Simulation summary

At the r²SCAN+rVV10 level, a P atom (bonded to 4 Mo of the surface) of reacted PH3 (split into P (on Mo) and 3 × H (on Mo)) on bare Mo(110) (coverage 0.89 per nm²) (remark: other products may be lower) shows a shortest bond length P-Mo (to the surface) of 2.37 Å, a longest bond length P-Mo (to the surface) of 2.74 Å and a height above the adsorbate-free surface's top heavy atom of 1.7 Å.